Calculated properties

According to RPBE ΔSCF on r2SCAN+rVV10 geometries, a C atom (bonded to H, C and N, and to Co of the surface; one of 2 alike) of intact adsorbed pyrrole on bare Co(0001) (coverage 1.19 per nm²) (remark: its lab check passed, but had no case like this) has a C 1s binding energy (referenced to the Fermi level, calibrated to one measured line) of 285.32 eV.
According to HSE06-D3(BJ)//r2SCAN+rVV10, the reaction Hf(NO3)4 → Hf(NO3)3* + NO3* on Cu2O(100) with a bridging OH density of 5.6 nm⁻², as a model of the native oxide on Cu (1.43 nm² cell) (remark: r2SCAN+rVV10 missed its lab check on barriers) has a ΔE‡ (from the adsorbed state) of 1.57 eV and a transition-state energy referenced to the reactants at infinite separation of -0.14 eV.
According to RPBE//rev-vdW-DF2, the reaction MoO2Br2* + Si* → MoO2Br* + SiBr* on Si-terminated tetragonal MoSi2(112) precovered with 12.1 O per nm² (1.24 nm² cell) (remark: this method puts whole depositions too far uphill; the surface itself rearranges; the layer rearranges into a higher form than its reference, and a lower one may exist; it may split as it lands; the layer has a lower arrangement that the search missed; may include a further rebuilding of the surface) has a ΔE of reaction with adsorbates at infinite separation of 0.73 eV.
According to harmonic transition-state theory on r2SCAN+rVV10//rev-vdW-DF2, the reaction Ru(CO)4* → Ru(CO)3* + CO* on Al-terminated RuAl(100) precovered with 3.7 C2H5 per nm² (1.07 nm² cell) (remark: the same calculation in rev-vdW-DF2 missed its lab check on clean surfaces' barriers; it may split as it lands; the layer rearranges into a higher form than its reference, and a lower one may exist; may be too fast, as any rise to the separated fragments isn't counted) has a log10 of the forward rate constant in s⁻¹ at 200 °C of 11.7, a log10 of the forward rate constant in s⁻¹ at 300 °C of 11.8 and a log10 of the forward rate constant in s⁻¹ at 400 °C of 11.9.
According to r2SCAN+rVV10, the reaction GeH4(g) + Cl* → H* + GeH3Cl(g) (exchange with a surface group; the two bonds swap partners) at a surface Ge atom on chlorine-passivated germanium (110) surface (1.36 nm² cell) (remark: not checked against measurements; includes the strain of a crowded layer) has an adsorption energy prior to reaction, negative for binding of -0.21 eV, a reaction energy ΔE, separated reactants → separated products of -0.35 eV and a ΔE_rxn from the separated reactants to the adsorbed products, prior to desorption of 0.82 eV.
At the r2SCAN-D4//PBE0-D3(BJ) level, the gas-phase reaction BCl2(NMe2) → BHCl2 + MeN=CH2 (remark: not checked against measurements) shows an enthalpy of activation at 298 K (one step) of 262.6 kJ/mol.
At the PBEsol ΔSCF on r2SCAN+rVV10 geometries level, a Cl atom (bonded to Ta; Cl-Ta 2.36 Å) of intact adsorbed TaCl5 on bare, unpassivated (0001) surface of the α polymorph of Al2O3 (coverage 0.73 per nm²) (remark: not checked against measurements) shows a Cl 2p3/2 XPS peak shift on the binding-energy scale (zero at Cl bonded to Ta in gas-phase TaCl5, with its heavy neighbor 2.32 Å away) of -2.11 eV.
At the harmonic transition-state theory on rev-vdW-DF2 level, the dissociation of adsorbed Pt(CH3)2 into adsorbed Pt(CH2)(CH3) and H on Pt(111) (remark: this method missed its lab check on barriers; a stray imaginary mode, so a lower structure may lie near) shows a log10 of the forward rate constant in s⁻¹ at 200 °C of 7.8, a log10 of the forward rate constant in s⁻¹ at 300 °C of 8.6, a log10 of the forward rate constant in s⁻¹ at 400 °C of 9.2 and a log10 k_b (s⁻¹ per site, unit coverages) at 300 °C of 5.7.
According to HSE06 (partly with r2SCAN force constants) + T-matrix and Boltzmann transport, interstitial N in zinc-blende GeSi (F-43m) (ordered model, charge -1, no free-carrier scattering, 1e20 defects/cm³, 300 K, relaxation-time approximation) (remark: the same calculation in r2SCAN missed its lab check on dopants that give free carriers; from a small supercell, whose images affect the defect strongly; the real, disordered material conducts heat much less well) has a 50% accumulation frequency of the lattice thermal conductivity of 1.4 THz and a phonon MFP Λ at κ_cum/κ_L = 50% of 810 nm.
At the B3LYP-D4/C-PCM level, the second transition state in the aqueous cleavage of the Si-O bond of Si(OH)3-OB(OH)3⁻ (a cluster model of borosilicate glass) by acid hydrolysis with H3O⁺ (3 further explicit waters, etchant at 1 mol/L, associative path; at this point: Si-O breaks and 2 H transfers) shows a Si–O_LG distance (LG: leaving group) of 2.029 angstrom and an imaginary frequency magnitude of 174 1/cm.
According to ωB97M-V/SMD//B3LYP-D4, the aqueous cleavage of the Ga-O bond of Ga(OH)2(H2O)-OSi(OH)3 (a cluster model of a silicate of Ga) by water (3 further explicit waters, in pure water, hydrolysis) (remark: this method missed its lab check; rough, as its top isn't a saddle; the metal has fewer neighbors than in many solids, so may react far more easily than its film; the metal may hold too few waters; ωB97M-V's barriers on metals are below measured ones; forms with a further bridge, which can be much lower, were left out) has a gas-phase electronic energy component of the Gibbs free energy of activation at 25 °C of 86.6 kJ/mol, an implicit-solvent correction to the activation free energy at 25 °C of -45.0 kJ/mol, a ΔZPE term of the free-energy barrier ΔG‡ at 25 °C of -6.9 kJ/mol, a thermal enthalpy term ΔH‡_therm of the Gibbs energy of activation at 25 °C of 0.1 kJ/mol and a ΔG‡ − ΔH‡ at 25 °C (entropic term, −TΔS‡) of -2.0 kJ/mol.
At the RPBE on r2SCAN+rVV10 geometries level, a shorted capacitor of polar (Pca21) Hf0.5Zr0.5O2 (001) between RuAl(110) electrodes (8 cation planes thick, ordered alloy, CsCl-type RuAl strained to fit the film, abrupt single-domain model, polarization counted from cubic fluorite) (remark: the same calculation in r2SCAN+rVV10 missed its lab check; includes any change in the interface's bonding) shows an n-type SBH difference between polarization states (away from minus toward the electrode) of 0.11 eV.
At the ωB97M-V/SMD//B3LYP-D4 level, Si-Ge bond breaking by HF2⁻(aq) in SiGe modeled as a SiH(SiH3)2-GeH3 cluster (3 further explicit waters, etchant at 1 mol/L, associative path) (remark: this method missed its lab check) shows an electronic energy of the reactant complex relative to the isolated reactants of -21.9 kJ/mol, an electronic energy of TS1 (Si–F bond formation) relative to the isolated reactants of 4.1 kJ/mol, an electronic energy of the adduct intermediate relative to the separated reactants of 2.5 kJ/mol, an electronic energy at the second saddle point (breaking Si···Ge bond, 2 transfers of H) with the separated reactants taken as zero of 65.7 kJ/mol and a relative electronic energy of the product complex (separated reactants set to zero) of -87.2 kJ/mol.
According to DFT-PBEsol, CaGe (Cmcm, orthorhombic) (r2SCAN structure, axes c < a < b) has a ballistic conductance per unit area across the (111) plane of 0.333 ×10¹⁵ S/m².
According to PBE0-D3(BJ)/SMD//B3LYP-D4 with no outer waters, the aqueous conversion of [WO3(H2SiO4)]²⁻ (distorted trigonal bipyramidal, singlet, ligand bound by 2 O, protonated at O ×2) to [WO2(H3SiO4)(OH)3]²⁻ (octahedral, singlet, ligand bound by 1 O, protonated at O ×3) (balanced by liquid water; ligand, in any protonation state: silicate) (remark: not checked against measurements) has a ΔG⦵ at 25 °C of 13.8 kJ/mol.
According to DFT-r2SCAN, one additional O atom incorporated in an amorphous W4N matrix (mean over cells) (remark: not checked against measurements; a learned potential made the glass) has a zero-point correction to the activation energy of permeation (from triplet O2 gas) of 0.02 eV.
According to CCSD(T)//PBE0-D3(BJ), the gas-phase reaction In(NH2)2(NMe2) → In(NH2)2 + NMe2 (remark: not checked against measurements) has a bond dissociation enthalpy at 298 K of 244.9 kJ/mol.
According to RPBE, adsorbed GeH4 on the clean (001) surface of C54-TiSi2 (coverage 0.64 per nm², reacted: split into GeH3 (on Si and Ti) and H (on Si and Ti), 1 Ge-H bond opened) (remark: not checked against measurements; the thin slab distorts; the surface is metastable, as it has a lower form; other products may be lower) has a reactive adsorption energy from the gas (negative if exothermic) of -0.68 eV.
According to r2SCAN+rVV10, the reaction Si-N + NH3 → Si-NH2 + H-N of one molecule with one Si-N bond in amorphous Si36N22C28H54 (SiCN:H, [H] = 39 at.%) (mean over 3 typical bonds) (remark: this method missed its lab check on reaction energies; the glass is a bond-switching model; at some sites the attacked bond doesn't fully break) has an E(product) − E(empty glass) − E(free molecule) of 1.11 eV.
According to DFT-r2SCAN, an In atom (with a share of the trapped electrons; neighbours O at 2.13, 2.13 and 2.14 Å; nearest metal Zn at 2.92 Å; 2.63 Å from the defect) at an O vacancy holding one H (charge -1; as H on metal; the missing O was bonded to 4 In; nearest metals In at 2.2 Å, In at 2.4 Å, In at 2.5 Å, In at 2.6 Å and In at 2.6 Å) in a-In–Ga–Zn–O with cation ratio In:Ga:Zn = 10:1:1 (remark: not checked against measurements; a learned potential made the glass; it may ionize in a larger cell; metals trap two of the electrons, and in HSE06 such forms are almost never as stable as charge +1; without the cell's charged background, about 0.2 eV higher per unit of positive charge; with the core hole its sign may differ) has an initial-state chemical shift of the In 1s binding energy from its mean in the defect-free film of 0.45 eV and an In 1s binding energy shift in the initial-state approximation, relative to the same atom without the defect of 0.48 eV.
At the DD-r2SCAN level, Hg on Hf's site in monoclinic HfO2 (P21/c) (net spin 1 μB at charge -1 and 0 μB at charge -2) (remark: the host also self-traps holes; such barriers missed their lab check, and real ones can be far lower) shows a classical h⁺ capture barrier (CCD curve crossing, q_initial = -2) of 0.59 eV and a Marcus barrier height for hole trapping at the defect with charge -2 of 0.22 eV.
At the HSE06 on r2SCAN geometries level, a hydroxyl's H at an O vacancy holding two H (charge +2) in a-In–Ga–Zn–O with cation ratio In:Ga:Zn = 5:1:3 (remark: such values missed their lab check, which had only other elements; a learned potential made the glass; some sites include a lasting rearrangement of the glass) shows a mean abs(C_Q) for ²H over 4 sites of 0.233 MHz, an unsigned quadrupolar coupling C_Q of the ²H nucleus, lowest value among 4 sites of 0.196 MHz, a highest absolute value of C_Q(²H) across 4 sites of 0.278 MHz and a site-to-site variation in the absolute ²H quadrupole coupling constant C_Q (1σ, 4 sites) of 0.035 MHz.
According to PBEsol (partly with r2SCAN force constants) + T-matrix and Boltzmann transport, the point defect Zn_{Al} in AlSb (charge -1, no free-carrier scattering, 1e20 defects/cm³) (remark: the same calculation in r2SCAN missed its lab check on dopants that give free carriers; the defect's scattering is probably a little low) has a κ_L (300 K, boundary MFP 20 nm) of 4.30 W/m·K, a κ_L (300 K, boundary MFP 100 nm) of 9.45 W/m·K and a κ_L (300 K, boundary MFP 1000 nm) of 19.0 W/m·K.
At the rev-vdW-DF2 level, SiH2N(CH3)2 adsorbed on Si-terminated IrSi(011) (axes b < a < c) (remark: some starts fell apart, so it may be short-lived) shows a minimum bond length from adsorbed-species nitrogen to surface silicon of 1.96 angstrom, a minimum bond length from adsorbed-species silicon to surface iridium of 2.31 angstrom, a shortest adsorbate-surface Si-Si bond length of 2.81 angstrom, a minimum bond length from adsorbed-species hydrogen to surface iridium of 1.79 angstrom, an intra-adsorbate C–N bond length of 1.49 angstrom and an intra-adsorbate N–Si bond length of 1.91 angstrom.